Relaxed structures from a DFT study of the aqueous cleavage of the Si-O bond of SiF3-OSi(OH)3 (a cluster model of SiO2) by H3PO4 with H3O⁺; 3 further explicit waters, its parts already together

They can include metastable forms and fragments. Learned potentials proposed many of the starting structures.

An intermediate (3 F, 15 H, 12 O, 1 P and 2 Si atoms, charge +1, singlet), relaxed in B3LYP-D4 in a continuum of water:
33
pbc="F F F"
O -1.759 -0.455 1.504
Si -1.604 1.111 0.945
O -2.696 1.418 -0.237
O -1.888 2.169 2.15
O -0.175 1.139 0.249
Si 1.463 1.533 0.418
F 1.666 1.666 -1.272
F 1.487 1.363 2.085
F 1.3 3.186 0.537
O 0.526 -1.736 1.646
P 1.438 -1.571 0.401
O 2.599 -2.604 0.554
O 0.685 -2.018 -0.874
O 2.027 -0.186 0.26
O -2.018 -0.057 -2.508
O 3.382 1.869 0.508
O 0.427 -0.04 -2.797
O -1.807 -2.243 -0.752
H -2.42 -0.666 2.184
H -3.643 1.463 -0.032
H -1.371 2.117 2.968
H -0.366 -1.261 1.653
H 3.326 -2.355 1.153
H 0.858 0.693 -2.275
H -2.129 -0.925 -2.062
H 3.925 1.123 0.818
H -2.185 -3.137 -0.724
H -0.353 -2.184 -0.812
H 3.641 2.646 1.034
H 0.68 -0.864 -2.315
H -0.661 0.024 -2.677
H -2.308 0.592 -1.825
H -2.043 -1.808 0.094

An intermediate (3 F, 15 H, 12 O, 1 P and 2 Si atoms, charge +1, singlet), relaxed in B3LYP-D4 in a continuum of water:
33
pbc="F F F"
O 0.466 2.167 1.428
Si 0.193 0.71 2.068
O 0.66 0.668 3.616
O -1.352 0.183 2.016
O 0.992 -0.412 1.096
Si 2.791 -0.308 0.39
F 2.687 -1.913 0.333
F 4.362 -0.298 -0.089
F 3.112 0.516 1.74
O 1.798 1.469 -3.171
P 1.101 0.776 -1.938
O 0.486 -0.488 -2.412
O 0.149 1.791 -1.259
O 2.251 0.566 -0.895
O -1.303 -1.904 -1.3
O -2.242 1.914 -1.795
O -2.893 -0.196 -0.236
O -0.113 -2.742 0.905
H 0.355 2.247 0.454
H 1.514 1.04 3.885
H -1.941 0.351 2.768
H 2.204 2.337 -2.997
H -2.432 -0.032 0.621
H -0.896 1.843 -1.554
H 0.574 -1.344 1.038
H -0.866 -2.331 -0.503
H -0.583 -1.325 -1.753
H -2.623 1.158 -1.277
H -2.434 1.725 -2.728
H -2.002 -1.26 -0.916
H -3.799 -0.47 -0.02
H 0.511 -3.487 0.858
H -0.727 -2.951 1.629
